Computed values

low-density amorphous InGaZnO4 (4.75 g/cm³), O atom (neighbours Ga at 1.84 Å (which has 4 O), Ga at 1.89 Å (4 O), In at 2.31 Å (4 O); 3.07 Å from the defect) at an O vacancy (charge +1; the missing O was bonded to 2 In, 1 Ga and 1 Zn; nearest metals Ga at 1.9 Å, Zn at 2.4 Å, In at 2.7 Å, In at 2.8 Å and Zn at 3.4 Å) / LAK on r²SCAN geometries (remark: not checked against measurements; a learned potential made the glass; this form is never the stable one in HSE06) / Fermi contact coupling A_iso of ¹⁷O -68.5 MHz / oxygen-17 principal hyperfine parameter A of smallest magnitude -54.3 MHz / ¹⁷O hyperfine tensor eigenvalue of second-largest magnitude -54.5 MHz / largest-magnitude ¹⁷O A-tensor principal component -96.6 MHz
amorphous Ga2O3, O atom (neighbours Ga at 1.86 Å (which has 4 O), Ga at 1.93 Å (5 O), Ga at 2.02 Å (5 O); 2.68 Å from the defect) at an O vacancy holding one H (charge 0; as H on metal; the missing O was bonded to 3 Ga; nearest metals Ga at 1.4 Å, Ga at 1.8 Å, Ga at 2.6 Å, Ga at 3.4 Å and Ga at 3.5 Å) / r2SCAN (remark: not checked against measurements; a learned potential made the glass; this form is never the stable one in HSE06) / Fermi contact coupling A_iso of ¹⁷O -89.0 MHz / oxygen-17 principal hyperfine parameter A of smallest magnitude -65.0 MHz / ¹⁷O hyperfine tensor eigenvalue of second-largest magnitude -66.0 MHz / largest-magnitude ¹⁷O A-tensor principal component -136 MHz
amorphous In-Ga-Zn oxide (In:Ga:Zn = 2:1:2), O atom (neighbours Zn at 2.02 Å (which has 3 O), Zn at 2.09 Å (4 O), In at 2.15 Å (5 O), In at 2.18 Å (6 O); 2.74 Å from the defect) at an O vacancy (charge +1; the missing O was bonded to 1 In and 3 Zn; nearest metals Zn at 1.6 Å, Zn at 1.9 Å, In at 2.5 Å, Zn at 3.2 Å and Zn at 3.5 Å) / HSE06 on r²SCAN geometries (remark: not checked against measurements; a learned potential made the glass; this form is never the stable one in HSE06) / Fermi contact coupling A_iso of ¹⁷O -36.4 MHz / oxygen-17 principal hyperfine parameter A of smallest magnitude -31.4 MHz / ¹⁷O hyperfine tensor eigenvalue of second-largest magnitude -31.7 MHz / largest-magnitude ¹⁷O A-tensor principal component -46.2 MHz
a-In–Ga–Zn–O with cation ratio In:Ga:Zn = 3:2:1, O atom (neighbours In at 2.10 Å (which has 5 O), In at 2.12 Å (5 O), In at 2.24 Å (6 O), In at 2.49 Å (5 O); 2.94 Å from the defect) at an O vacancy (charge +1; the missing O was bonded to 3 In; nearest metals In at 2.1 Å, In at 2.4 Å, In at 3.2 Å, In at 3.3 Å and Ga at 3.5 Å) / HSE06 on r²SCAN geometries (remark: not checked against measurements; a learned potential made the glass; it may ionize in a larger cell; this form is never the stable one in HSE06) / Fermi contact coupling A_iso of ¹⁷O -98.0 MHz / oxygen-17 principal hyperfine parameter A of smallest magnitude -93.0 MHz / ¹⁷O hyperfine tensor eigenvalue of second-largest magnitude -94.0 MHz / largest-magnitude ¹⁷O A-tensor principal component -108 MHz